Calculated properties

At the PET-OMat-S (machine-learned potential) level, BaZrV2O8 in P-3m1 shows a V/N of 17.5 Å3/atom.
According to r2SCAN+D3(BJ), Br₃F in No. 36 has a V/N of 27.7 Å3/atom.
At the hybrid DFT (HSE06) level, SrNiSeO₆ in No. 149 (in the SrNiTeO₆ lattice) shows a calculated electronic band gap of 2.88 eV.
At the DFT (PBEsol) level, CaPdH₆ in No. 166 shows an ε(0) of 17.5.
At the DFT (PBEsol) level, C40 TaGe₂ shows a lowest ω_opt(Γ) (< 0 if imaginary) of 76.73 cm⁻¹.
At the DD-r2SCANH level, orthorhombic LaYO₃ ((001)-plane biaxial strain: -2.4%) shows a calculated electronic band gap of 7.25 eV.
At the r2SCAN0 level, SrV2O6 in C2/m shows a calculated lowest direct band-gap energy E_dir of 5.136 eV.
According to hybrid DFT (HSE06), Cd₄HgZnS₆ in No. 156 has a calculated electronic band gap of 1.66 eV.
According to PET-OMAD-S (machine-learned potential), ZrTaSi in No. 74 has a formation energy from the elements of -0.52 eV per atom.
At the r2SCAN+rVV10 level, MoSe3 in Pnma shows a V/N of 26.4 Å3/atom.
According to PET-OMat-S (machine-learned potential), K₂RbTlI₄ in No. 10 has a G_Hill of 5.40 GPa, an isotropic Young's modulus in the Voigt–Reuss–Hill (VRH) scheme of 13.90 GPa, a Voigt-Reuss-Hill Poisson ratio ν_VRH of 0.287, a longitudinal wave speed cL in a polycrystal of 2.177 km/s, an aggregate shear-wave velocity VS of 1.189 km/s and an elastic Debye temperature θD of 108.9 K.
According to MS0, NiIr₇ in No. 225 has a net magnetization of 0.29 μ_B/atom.